We ran PBE on a (11-20)-oriented AlInPAs surface [P3m1] (4.1-Å-thick slab) and found that its surface energy is 0.46 J/m².
When a (10-10)-oriented Al2InScO6 surface [P-3m1] (8.4-Å-thick slab) is calculated with PBEsol, the surface energy is 1.13 J/m².